We ran HSEsol on the (101̄1) surface of MgN₂Zn₂ (No. 164) (10.2 Å film) and found that its electron affinity (EA) is 3.06 eV.
When the (100) surface of Cs2RbMnO4 (Imm2) (6.3 Å film) is calculated with r²SCAN, the electron affinity (EA) is 1.42 eV.